r2SCAN gives an O atom (bonded to 4 Zn; 3.09 Å from the defect) at an O vacancy (charge 0; the missing O was bonded to 1 Ga and 2 Zn; nearest metals Zn at 1.3 Å, Ga at 1.6 Å, Zn at 1.7 Å, Zn at 3.4 Å and Ga at 3.5 Å) in amorphous Ga-Zn oxide (Ga:Zn = 1:2) (remark: such values missed their lab check; a learned potential made the glass) a ¹⁷O NMR quadrupolar coupling parameter C_Q of 1.88 MHz and an electric field gradient asymmetry parameter of 0.66.
HSE06 on r2SCAN geometries predicts that an O atom (bonded to 1 In, 1 Ga and 2 Zn; 3.44 Å from the defect) at interstitial H (charge +1; as a hydroxyl; nearest metals Zn at 2.5 Å, Zn at 2.5 Å, In at 2.7 Å, In at 2.7 Å and In at 2.7 Å) in a-InGaZnO (In:Ga:Zn = 1:1:2) (remark: such values missed their lab check; a learned potential made the glass; includes a lasting rearrangement of the glass) has a ¹⁷O NMR quadrupolar coupling parameter C_Q of 3.85 MHz.
LAK on r2SCAN geometries predicts that an O atom (bonded to 1 In and 2 Ga; 3.79 Å from the defect) at an O vacancy (charge 0; the missing O was bonded to 1 In and 2 Ga; nearest metals In at 1.4 Å, Ga at 1.5 Å, Ga at 2.5 Å, In at 3.4 Å and Ga at 3.6 Å) in amorphous ternary oxide containing indium and gallium in a mole ratio of 1 to 5 (remark: such values missed their lab check; a learned potential made the glass) has a ¹⁷O NMR quadrupolar coupling parameter C_Q of 4.58 MHz.
LAK on r2SCAN geometries predicts that an O atom (bonded to 3 Ga; 2.87 Å from the defect) at an O vacancy (charge 0; the missing O was bonded to 2 Ga and 1 Zn; nearest metals Ga at 1.6 Å, Ga at 1.6 Å, Zn at 2.3 Å, Ga at 2.9 Å and Ga at 3.2 Å) in amorphous ternary oxide containing gallium and zinc in a mole ratio of 5 to 1 (remark: such values missed their lab check; a learned potential made the glass) has a ¹⁷O NMR quadrupolar coupling parameter C_Q of 5.79 MHz.
LAK on r2SCAN geometries gives an O atom (bonded to 3 Ga; 3.44 Å from the defect) at interstitial H (charge -1; as H on metal; nearest metals In at 1.8 Å, In at 2.2 Å, In at 2.5 Å, Ga at 3.0 Å and Ga at 3.2 Å) in amorphous ternary oxide containing indium and gallium in a mole ratio of 1 to 1 (remark: such values missed their lab check; a learned potential made the glass; usually not the lowest form at this charge) a ¹⁷O NMR quadrupolar coupling parameter C_Q of 5.04 MHz.
HSE06 on r2SCAN geometries predicts that an O atom (bonded to 4 In; 2.40 Å from the defect) at an O vacancy holding two H (charge 0; as two H on metals; the missing O was bonded to 3 In and 1 Ga; nearest metals In at 2.1 Å, Ga at 2.2 Å, In at 2.3 Å, In at 2.4 Å and In at 3.3 Å) in amorphous In-Ga oxide (In:Ga = 3:1) (remark: such values missed their lab check; a learned potential made the glass) has a ¹⁷O NMR quadrupolar coupling parameter C_Q of 3.91 MHz.
r2SCAN with semicore states predicts that an O atom (bonded to 2 In and 2 Zn at 1.95 to 2.26 Å) in a-InGaZnO (In:Ga:Zn = 2:1:3) (defect-free, quenched sample 3) (remark: such values missed their lab check; a learned potential made the glass) has a ¹⁷O NMR quadrupolar coupling parameter C_Q of -2.60 MHz.
HSE06 on r2SCAN geometries gives an O atom (bonded to 2 In and 2 Zn; 3.45 Å from the defect) at an O vacancy holding one H (charge +1; as H on metal; the missing O was bonded to 4 Zn; nearest metals Zn at 1.9 Å, Zn at 1.9 Å, Zn at 2.1 Å, Zn at 2.6 Å and Zn at 3.2 Å) in amorphous In-Zn oxide (In:Zn = 1:5) (remark: such values missed their lab check; a learned potential made the glass) a ¹⁷O NMR quadrupolar coupling parameter C_Q of 2.39 MHz.
r2SCAN gives an O atom (bonded to 2 Ga and 1 Zn; 2.98 Å from the defect) at an O vacancy (charge 0; the missing O was bonded to 2 In and 1 Ga; nearest metals Zn at 1.5 Å, Ga at 1.8 Å, In at 2.2 Å, In at 2.4 Å and In at 3.7 Å) in a-InGaZnO (In:Ga:Zn = 1:2:1) (remark: such values missed their lab check; a learned potential made the glass) a ¹⁷O NMR quadrupolar coupling parameter C_Q of -5.21 MHz and an electric field gradient asymmetry parameter of 0.65.
LAK on r2SCAN geometries gives an O atom (bonded to 2 In, 1 Ga and 1 Zn; to 3 In and 1 Ga without the defect; 2.74 Å from the defect) at interstitial H (charge -1; as H on metal; nearest metals In at 1.9 Å, In at 2.1 Å, Ga at 2.3 Å, Ga at 2.6 Å and In at 2.8 Å) in a-InGaZnO (In:Ga:Zn = 10:1:1) (remark: such values missed their lab check; a learned potential made the glass; usually not the lowest form at this charge; the sign means little, as η is near 1) a ¹⁷O NMR quadrupolar coupling parameter C_Q of -1.75 MHz.
LAK on r2SCAN geometries predicts that an O atom (bonded to 1 In, 1 Ga and 1 Zn; 3.53 Å from the defect) at an O vacancy holding one H (charge -1; as H on metal; the missing O was bonded to 2 Ga and 1 Zn; nearest metals Ga at 1.5 Å, Ga at 1.7 Å, Zn at 2.3 Å, Ga at 3.2 Å and Ga at 3.3 Å) in a-InGaZnO (In:Ga:Zn = 1:3:2) (remark: such values missed their lab check; a learned potential made the glass; metals trap two of the electrons, and in HSE06 such forms are almost never as stable as charge +1) has a ¹⁷O NMR quadrupolar coupling parameter C_Q of 4.56 MHz.
HSE06 on r2SCAN geometries predicts that an O atom (bonded to 1 In and 2 Ga; 3.85 Å from the defect) at interstitial H (charge +1; as a hydroxyl; nearest metals Zn at 2.4 Å, In at 2.7 Å, In at 2.7 Å, In at 2.8 Å and Zn at 2.9 Å) in a-InGaZnO (In:Ga:Zn = 2:1:2) (remark: such values missed their lab check; a learned potential made the glass; the sign means little, as η is near 1) has a ¹⁷O NMR quadrupolar coupling parameter C_Q of 4.44 MHz.
LAK on r2SCAN geometries predicts that an O atom (bonded to 2 In and 1 Ga; 3.97 Å from the defect) at interstitial H (charge -1; as H on metal; nearest metals In at 1.9 Å, In at 1.9 Å, Zn at 2.3 Å, In at 2.7 Å and Ga at 3.3 Å) in a-InGaZnO (In:Ga:Zn = 3:2:1) (remark: such values missed their lab check; a learned potential made the glass; usually not the lowest form at this charge) has a ¹⁷O NMR quadrupolar coupling parameter C_Q of 5.55 MHz.
HSE06 on r2SCAN geometries gives an O atom (bonded to 1 In and 2 Ga; 3.38 Å from the defect) at an O vacancy holding one H (charge -1; as H on metal; the missing O was bonded to 2 In and 2 Ga; nearest metals In at 1.6 Å, In at 2.1 Å, Ga at 2.2 Å, Ga at 2.3 Å and Zn at 3.4 Å) in a-InGaZnO (In:Ga:Zn = 2:3:1) (remark: such values missed their lab check; a learned potential made the glass; metals trap two of the electrons, and in HSE06 such forms are almost never as stable as charge +1; the sign means little, as η is near 1) a ¹⁷O NMR quadrupolar coupling parameter C_Q of -5.08 MHz.
HSE06 on r2SCAN geometries predicts that an O atom (neighbours Ga at 1.83 Å (which has 4 O), Ga at 1.84 Å (4 O), In at 2.18 Å (2 O); 3.45 Å from the defect) at an O vacancy holding one H (charge -1; as H on metal; the missing O was bonded to 2 In and 1 Ga; nearest metals Ga at 1.6 Å, In at 2.4 Å, In at 2.5 Å, Ga at 3.2 Å and Ga at 3.4 Å) in amorphous ternary oxide containing indium and gallium in a mole ratio of 1 to 2 (remark: such values missed their lab check; a learned potential made the glass; metals trap two of the electrons, and in HSE06 such forms are almost never as stable as charge +1; includes a lasting rearrangement of the glass) has a ¹⁷O NMR quadrupolar coupling parameter C_Q of 5.79 MHz and an electric field gradient asymmetry parameter of 0.46.
r2SCAN gives an O atom (of a hydroxyl; neighbours Zn at 2.07 Å (which has 4 O), In at 2.17 Å (5 O), Zn at 2.21 Å (4 O); H at 0.974 Å; 0.97 Å from the defect) at an O vacancy holding two H (charge +2; as one H on metal and a hydroxyl; the missing O was bonded to 2 In and 2 Zn; nearest metals In at 2.1 Å, Zn at 2.1 Å, Zn at 2.4 Å, In at 2.8 Å and Zn at 3.0 Å) in amorphous ternary oxide containing indium and zinc in a mole ratio of 1 to 2 (remark: such values missed their lab check; a learned potential made the glass) a ¹⁷O NMR quadrupolar coupling parameter C_Q of -6.17 MHz and an electric field gradient asymmetry parameter of 0.18.
HSE06 on r2SCAN geometries gives an O atom (bonded to 1 In and 3 Zn; 3.63 Å from the defect) at interstitial H (charge -1; as a hydroxyl; nearest metals Ga at 2.4 Å, Ga at 2.4 Å, In at 3.0 Å, In at 3.0 Å and Zn at 3.3 Å) in a-InGaZnO (In:Ga:Zn = 3:1:1) (remark: such values missed their lab check; a learned potential made the glass; metals trap two of the electrons, and in HSE06 such forms are almost never as stable as charge +1; includes a lasting rearrangement of the glass) a ¹⁷O NMR quadrupolar coupling parameter C_Q of -1.60 MHz.
HSE06 on r2SCAN geometries gives an O atom (bonded to 2 Ga and 2 Zn; to 1 Ga and 3 Zn without the defect; 3.33 Å from the defect) at interstitial H (charge +1; as a hydroxyl; nearest metals Zn at 2.5 Å, Ga at 2.5 Å, Ga at 2.5 Å, Ga at 2.6 Å and Zn at 2.8 Å) in amorphous ternary oxide containing gallium and zinc in a mole ratio of 1 to 1 (remark: such values missed their lab check; a learned potential made the glass; includes a lasting rearrangement of the glass) a ¹⁷O NMR quadrupolar coupling parameter C_Q of 3.05 MHz.
HSE06 on r2SCAN geometries predicts that an O atom (bonded to 4 Zn; 3.24 Å from the defect) at an O vacancy with one H 2.4 Å away (charge -1; as H on metal; the missing O was bonded to 1 In and 3 Zn; the metals nearest to the vacant site are In at 1.7 Å, Zn at 1.8 Å, Zn at 2.0 Å, Zn at 2.3 Å and In at 3.3 Å) in amorphous In-Zn oxide (In:Zn = 1:3) (remark: such values missed their lab check; a learned potential made the glass; it may ionize in a larger cell; metals trap two of the electrons, and in HSE06 such forms are almost never as stable as charge +1) has a ¹⁷O NMR quadrupolar coupling parameter C_Q of 2.16 MHz.
LAK on r2SCAN geometries predicts that an O atom (bonded to 4 Zn; 3.52 Å from the defect) at an O vacancy holding one H (charge -1; as H on metal; the missing O was bonded to 4 Zn; nearest metals Zn at 1.6 Å, Zn at 1.8 Å, Zn at 1.8 Å, Zn at 2.5 Å and Zn at 3.4 Å) in amorphous ternary oxide containing gallium and zinc in a mole ratio of 1 to 5 (remark: such values missed their lab check; a learned potential made the glass; metals trap two of the electrons, and in HSE06 such forms are almost never as stable as charge +1) has a ¹⁷O NMR quadrupolar coupling parameter C_Q of 2.35 MHz.
LAK on r2SCAN geometries gives an O atom (neighbours Ga at 1.85 Å (which has 4 O), Ga at 1.88 Å (4 O), Ga at 1.89 Å (5 O); 3.83 Å from the defect) at an O vacancy (charge +2; the missing O was bonded to 1 In and 2 Ga; nearest metals Ga at 2.1 Å, In at 2.1 Å, Ga at 2.6 Å, Ga at 3.0 Å and In at 3.5 Å) in amorphous In-Ga-Zn oxide (In:Ga:Zn = 1:4:1) (remark: such values missed their lab check; a learned potential made the glass) a ¹⁷O NMR quadrupolar coupling parameter C_Q of 5.84 MHz and an electric field gradient asymmetry parameter of 0.10.
r2SCAN gives an O atom (bonded to 1 In and 3 Zn; 3.62 Å from the defect) at an O vacancy holding two H (charge 0; as two H on metals; the missing O was bonded to 2 In and 2 Zn; nearest metals In at 2.0 Å, Zn at 2.0 Å, Zn at 2.2 Å, In at 2.7 Å and Ga at 3.3 Å) in amorphous InGaZnO4 generated with a cooling rate of 3 K/ps (remark: such values missed their lab check; a learned potential made the glass) a ¹⁷O NMR quadrupolar coupling parameter C_Q of 1.33 MHz and an electric field gradient asymmetry parameter of 0.75.
r2SCAN predicts that an O atom (bonded to 1 In and 2 Ga; 2.84 Å from the defect) at interstitial H (charge -1; as H on metal; nearest metals In at 1.8 Å, Ga at 1.9 Å, Ga at 2.7 Å, Ga at 3.2 Å and In at 3.2 Å) in a-InGaZnO (In:Ga:Zn = 2:1:1) (remark: such values missed their lab check; a learned potential made the glass; the structure isn't a minimum in HSE06; usually not the lowest form at this charge; includes a lasting rearrangement of the glass) has a ¹⁷O NMR quadrupolar coupling parameter C_Q of 5.78 MHz and an electric field gradient asymmetry parameter of 0.33.
LAK on r2SCAN geometries predicts that an O atom (bonded to 4 In; 2.94 Å from the defect) at an O vacancy (charge +2; the missing O was bonded to 3 In; nearest metals In at 2.1 Å, In at 2.2 Å, In at 2.4 Å, In at 2.8 Å and In at 3.3 Å) in In2O3 in the amorphous state (remark: such values missed their lab check; a learned potential made the glass) has a ¹⁷O NMR quadrupolar coupling parameter C_Q of 2.59 MHz.
r2SCAN predicts that an O atom (bonded to 3 In; 3.06 Å from the defect) at interstitial H (charge +1; as a hydroxyl; nearest metals Zn at 2.4 Å, In at 2.6 Å, In at 2.7 Å, In at 2.8 Å and Zn at 2.8 Å) in amorphous ternary oxide containing indium and zinc in a mole ratio of 5 to 1 (remark: such values missed their lab check; a learned potential made the glass; the sign means little, as η is near 1) has a ¹⁷O NMR quadrupolar coupling parameter C_Q of 2.90 MHz and an electric field gradient asymmetry parameter of 0.93.
r2SCAN predicts that an O atom (bonded to 2 Ga and 1 Zn; 2.77 Å from the defect) at interstitial H (charge -1; as a hydroxyl; nearest metals Zn at 2.4 Å, Zn at 2.4 Å, Ga at 2.6 Å, In at 2.7 Å and Ga at 3.0 Å) in a-InGaZnO (In:Ga:Zn = 1:3:6) (remark: such values missed their lab check; a learned potential made the glass; metals trap two of the electrons, and in HSE06 such forms are almost never as stable as charge +1; includes a lasting rearrangement of the glass) has a ¹⁷O NMR quadrupolar coupling parameter C_Q of 5.39 MHz and an electric field gradient asymmetry parameter of 0.26.
LAK on r2SCAN geometries predicts that an O atom (bonded to 3 In at 2.05 to 2.09 Å) in amorphous ternary oxide containing indium and gallium in a mole ratio of 2 to 1 (defect-free, quenched sample 3) (remark: such values missed their lab check; a learned potential made the glass) has a ¹⁷O NMR quadrupolar coupling parameter C_Q of 5.18 MHz.
LAK on r2SCAN geometries gives an O atom (bonded to 3 Ga; 3.00 Å from the defect) at interstitial H (charge -1; as a hydroxyl; nearest metals Ga at 2.4 Å, Ga at 2.4 Å, Ga at 2.9 Å, Ga at 3.3 Å and Ga at 3.4 Å) in Ga2O3 in the amorphous state (remark: such values missed their lab check; a learned potential made the glass; metals trap two of the electrons; includes a lasting rearrangement of the glass) a ¹⁷O NMR quadrupolar coupling parameter C_Q of 3.98 MHz.
LAK on r2SCAN geometries predicts that an O atom (bonded to 4 In and 1 Zn; 3.06 Å from the defect) at interstitial H (charge -1; as H on metal; nearest metals In at 1.9 Å, In at 1.9 Å, In at 2.5 Å, In at 3.1 Å and In at 3.4 Å) in amorphous ternary oxide containing indium and zinc in a mole ratio of 2 to 1 (remark: such values missed their lab check; a learned potential made the glass; the structure isn't a minimum in HSE06; usually not the lowest form at this charge; includes a lasting rearrangement of the glass) has a ¹⁷O NMR quadrupolar coupling parameter C_Q of -1.42 MHz.
r2SCAN with semicore states predicts that an O atom (bonded to 3 In and 1 Zn at 2.01 to 2.22 Å) in a-InGaZnO (In:Ga:Zn = 5:1:6) (defect-free, quenched sample 7) (remark: such values missed their lab check; a learned potential made the glass) has a ¹⁷O NMR quadrupolar coupling parameter C_Q of 1.62 MHz.
LAK on r2SCAN geometries predicts that an O atom (bonded to 3 In at 2.06 to 2.11 Å) in a-InGaZnO (In:Ga:Zn = 4:1:1) (defect-free, quenched sample 5) (remark: such values missed their lab check; a learned potential made the glass) has a ¹⁷O NMR quadrupolar coupling parameter C_Q of 4.98 MHz.